| compound | symmetry | functional | remark | result |
|---|---|---|---|---|
| La-Ag-Al compound LaAg2Al3 | P6/mmm, No. 191 | MACE-MPA-0 (machine-learned potential) | without LO-TO splitting | highest Γ-point phonon frequency 320 1/cm |
| antiperovskite Ti3InN | - | SevenNet-0+D3(BJ) (machine-learned potential) | - | softest optical mode frequency at q = 0 (negative if unstable) 154.1 1/cm |